{"formula": "trigonal MoNb5C3N3", "sg": "P3m1, #156", "case": "neutral N vacancy (site 1 of 3), 48-atom cell, from the pure elements", "xc": "GAM", "remark": "doubtful: it includes the strain energy of another functional's geometry", "formation enthalpy [eV]": 0.84}
{"formula": "cubic Ba4NaB3N6", "sg": "Im-3m, #229", "case": "neutral Na on the Ba site, 28-atom cell, from the pure elements", "xc": "WC", "remark": "doubtful: it includes the strain energy of another functional's geometry", "formation enthalpy [eV]": 3.34}
{"formula": "tetragonal InPd6La", "sg": "P4/mmm, #123", "case": "neutral Pd vacancy (next to 4 La and 8 Pd), 32-atom cell, from the pure elements", "xc": "r²SCAN+SOC", "formation enthalpy [eV]": 1.11}
{"formula": "hexagonal BiCuBa", "sg": "P63/mmc, #194", "case": "neutral Ba vacancy, 24-atom cell, from the pure elements", "xc": "DFT-PBEsol", "formation enthalpy [eV]": 3.53}
{"formula": "orthorhombic NbTi2B4", "sg": "Immm, #71", "case": "neutral Ti vacancy, 35-atom cell, from the pure elements", "xc": "hybrid DFT (HSE06)", "remark": "doubtful: it includes the strain energy of another functional's geometry", "formation enthalpy [eV]": 5.49}
{"formula": "PtV2Se6", "sg": "C2/m", "case": "neutral Se vacancy (next to 3 V), 27-atom cell, from the pure elements", "xc": "PET-OMat-S (machine-learned potential)", "remark": "doubtful: it includes the strain energy of another functional's geometry", "formation enthalpy [eV]": 1.53}
{"formula": "orthorhombic Co2TiB4", "sg": "Immm, #71", "case": "neutral B vacancy (3-fold site), 35-atom cell, from the pure elements", "xc": "MACE-MPA-0 (machine-learned potential)", "formation enthalpy [eV]": 1.95}
{"formula": "tetragonal MnLiCsTe2", "sg": "I-4m2, #119", "case": "neutral interstitial Mn, 45-atom cell, from the pure elements", "xc": "PET-OMat-S (machine-learned potential)", "remark": "not the ground state", "formation enthalpy [eV]": 2.06}